GaAl3N4 (Cm), holes | r2SCAN + spin-orbit coupling | Seebeck coefficient at 600 K (doping 1e+18 per cm³) 716 μV/K | Seebeck coefficient at 600 K (doping 1e+19 per cm³) 518 μV/K | Seebeck coefficient at 600 K (doping 1e+20 per cm³) 327 μV/K | Seebeck coefficient at 600 K (doping 1e+21 per cm³) 170 μV/K
orthorhombic ZrSn2Se4 (No. 55), mobile holes (h⁺) | r2SCAN + spin-orbit coupling (remark: The undoped crystal's own electrons and holes change the coefficient by 10 μV/K or more up to 10¹⁸ per cm³ at 600 K and up to 10¹⁹ at 900 K, and the second set's often at heavier doping and lower temperature too. Those values hang on the gap, and on giving electrons and holes the same relaxation time. r2SCAN usually makes a gap too narrow. HSE06 gives these bands a gap of 0.99 eV) | Seebeck coefficient at 600 K (doping 1e+18 per cm³) 541 μV/K | Seebeck coefficient at 600 K (doping 1e+19 per cm³) 386 μV/K | Seebeck coefficient at 600 K (doping 1e+20 per cm³) 203 μV/K | Seebeck coefficient at 600 K (doping 1e+21 per cm³) 70 μV/K
tetragonal Ta2Rh2InSb (No. 122), mobile holes (h⁺) | HSE06 + spin-orbit coupling | Seebeck coefficient at 600 K (doping 1e+18 per cm³) 615 μV/K | Seebeck coefficient at 600 K (doping 1e+19 per cm³) 418 μV/K | Seebeck coefficient at 600 K (doping 1e+20 per cm³) 234 μV/K | Seebeck coefficient at 600 K (doping 1e+21 per cm³) 103 μV/K
orthorhombic Sr2YAlS5 (No. 36), mobile holes (h⁺) | HSE06 + spin-orbit coupling | Seebeck coefficient at 600 K (doping 1e+18 per cm³) 623 μV/K | Seebeck coefficient at 600 K (doping 1e+19 per cm³) 426 μV/K | Seebeck coefficient at 600 K (doping 1e+20 per cm³) 238 μV/K | Seebeck coefficient at 600 K (doping 1e+21 per cm³) 104 μV/K